{"compound": "trigonal Ta4Nb2C3 (tantalum niobium carbide)", "space_group": "P31m, No. 157", "system": "neutral vacant Ta site (Va_{Ta}) (site 1 of 2), 27-atom cell", "method": "HSE", "density of states within about 0.4 eV of the Fermi level [states/eV per atom]": 0.337}
{"compound": "Cu2Sb-type MnAlGe", "space_group": "P4/nmm", "system": "In substituting for Al, 1 in 8", "method": "HSE", "density of states within about 0.4 eV of the Fermi level [states/eV per atom]": 0.285, "spin polarisation near the Fermi level [%]": -12.02, "net spin moment of the cell [μB]": 29.83, "largest spin moment on one atom [μB]": 3.961}
{"compound": "NaCl-type scandium monosulphide", "system": "Zn-on-Sc substitution (Zn_{Sc}), 12.5% Zn", "method": "GGA-PBEsol", "density of states within about 0.4 eV of the Fermi level [states/eV per atom]": 0.575}
{"compound": "Sc3Zn2Ga", "space_group": "P-3m1", "system": "Zr substituting for Sc (8-fold site), 1 in 18", "method": "r²SCAN", "density of states within about 0.4 eV of the Fermi level [states/eV per atom]": 0.629}
{"compound": "orthorhombic ferrosoferric oxide", "space_group": "Amm2, No. 38", "system": "Pb-on-Fe substitution (Pb_{Fe}) (site 2 of 2), 1 in 18", "method": "BEEF-vdW", "density of states within about 0.4 eV of the Fermi level [states/eV per atom]": 0.459, "spin polarisation near the Fermi level [%]": -11.48, "net spin moment of the cell [μB]": 5.185, "largest spin moment on one atom [μB]": 3.692}
{"compound": "rhombohedral RbWCl6 (rubidium tungsten chloride)", "space_group": "R-3m, No. 166", "system": "Ta-on-W substitution (Ta_{W}), 1 in 4", "method": "r²SCAN", "remark": "doubtful: the cells may be in different spin or electronic states, so their differences needn't come from the stated change", "density of states within about 0.4 eV of the Fermi level [states/eV per atom]": 0.705}
{"compound": "rhombohedral Pt2Cu2Al intermetallic", "space_group": "R-3m, No. 166", "system": "neutral vacant Cu site (Va_{Cu}), 35-atom cell", "method": "HSEsol", "density of states within about 0.4 eV of the Fermi level [states/eV per atom]": 0.427}
{"compound": "monoclinic TaW3S5Se3", "space_group": "Cm, No. 8", "system": "neutral Se-on-W antisite defect (Se_{W}) (site 2 of 3), 24-atom cell", "method": "r2SCAN+D3(BJ)", "density of states within about 0.4 eV of the Fermi level [states/eV per atom]": 0.161}
{"compound": "Pd3TlH", "space_group": "Pm-3m", "system": "neutral H vacancy, 40-atom cell", "method": "MGGAC", "density of states within about 0.4 eV of the Fermi level [states/eV per atom]": 0.226}
{"compound": "1T-tantalum(IV) sulfide", "space_group": "P-3m1, No. 164", "system": "Mo-on-Ta substitution (Mo_{Ta}), 1 in 9", "method": "rVV10", "remark": "doubtful: a reported test of magnetic order or of stability may not show what is said of it", "density of states within about 0.4 eV of the Fermi level [states/eV per atom]": 0.375}
{"compound": "orthorhombic PdAl3 intermetallic", "space_group": "Pnma, No. 62", "system": "neutral vacant Al site (Va_{Al}) (site 1 of 2), 32-atom cell", "method": "r²SCAN", "density of states within about 0.4 eV of the Fermi level [states/eV per atom]": 0.281}
{"compound": "monoclinic Ti4TaRu intermetallic", "space_group": "C2/m, No. 12", "method": "HSE", "density of states within about 0.4 eV of the Fermi level [states/eV per atom]": 0.690}
{"compound": "NbSi4C5", "space_group": "I-4m2", "system": "neutral Si-on-Nb antisite, 50-atom cell", "method": "r2SCAN+rVV10", "remark": "doubtful: the cells may differ in a second way, such as a distortion that only some of them made, so their differences needn't come from the stated change", "density of states within about 0.4 eV of the Fermi level [states/eV per atom]": 0.137}
{"compound": "hexagonal Ni6ZnSn intermetallic", "space_group": "P-6m2, No. 187", "system": "Fe-on-Ni substitution (Fe_{Ni}) (site 2 of 2), 1 in 18", "method": "r²SCAN", "density of states within about 0.4 eV of the Fermi level [states/eV per atom]": 0.790, "spin polarisation near the Fermi level [%]": -37.93, "largest spin moment on one atom [μB]": 3.090}
{"compound": "VW2CN2", "space_group": "P3m1", "method": "vdW-DF3-opt1", "density of states within about 0.4 eV of the Fermi level [states/eV per atom]": 0.338}
{"compound": "Pd10Sn2TeSe3", "space_group": "Amm2", "method": "rev-vdW-DF2", "density of states within about 0.4 eV of the Fermi level [states/eV per atom]": 0.445, "energy of mixing from Pd5SnTe2 and Pd5SnSe2 in the I4/mmm structure [meV/atom]": -0.677}